DFT results

At the r2SCAN level, an O atom (neighbours Ga at 1.90 Å (which has 3 O), Zn at 1.94 Å (4 O), In at 2.13 Å (5 O); 1.94 Å from the defect) at an O vacancy (charge 0; the missing O was bonded to 2 In, 1 Ga and 1 Zn; nearest metals Ga at 1.6 Å, In at 1.7 Å, Zn at 2.1 Å, In at 2.5 Å and In at 3.5 Å) in amorphous In-Ga-Zn oxide (In:Ga:Zn = 2:3:1) (remark: such values missed their lab check; a learned potential made the glass) shows a quadrupole coupling C_Q of ¹⁷O of 4.50 MHz and a field-gradient asymmetry η of 0.63. According to HSE06 on r2SCAN geometries, an O atom (bonded to 3 Ga; 2.95 Å from the defect) at an O vacancy holding one H (charge -1; as H on metal; the missing O was bonded to 1 Ga and 2 Zn; nearest metals Ga at 1.8 Å, Zn at 2.3 Å, Zn at 2.7 Å, In at 3.1 Å and Ga at 3.8 Å) in amorphous InGaZnO₄ with a low mass density of 4.75 g cm⁻³ (remark: such values missed their lab check; a learned potential made the glass; metals trap two of the electrons, and in HSE06 such forms are almost never as stable as charge +1) has a quadrupole coupling C_Q of ¹⁷O of 5.53 MHz.